Simulation summary

## gaseous Zr(SH), name: (sulfanyl)zirconium
ωB97M-V//ωB97X-D3(BJ) results
remark: spin-contaminated
zirconium 5s content of the orbital containing the added electron in the rearranged negative ion: 50 %
zirconium 4d content of the orbital containing the added electron in the rearranged negative ion: 26 %
sulfur 3p content of the orbital containing the added electron in the rearranged negative ion: 4 %
fraction of the rearranged anion's excess-electron orbital lying outside the occupied free-atom shells: 16 %
rms radius of the added electron's orbital after rearrangement of the anion: 2.1 Å